| Compound | System | Functional | Result |
|---|---|---|---|
| CH3 on the (321) surface of molybdenum precovered with 6.3 bromine atoms per nm² | 1.11 nm² cell | rev-vdW-DF2 | d(C_ads–Mo_surf), shortest 2.28 Å; d_max(C-H) within the adsorbate 1.11 Å |
| atomic carbon adsorbed on the Si-terminated (110) surface of Mo3Si with 3.0 preadsorbed CO per nm² | 1.35 nm² cell | rev-vdW-DF2 | d(C_ads–Mo_surf), shortest 2.02 Å; d(C_ads–Si_surf), shortest 2.10 Å |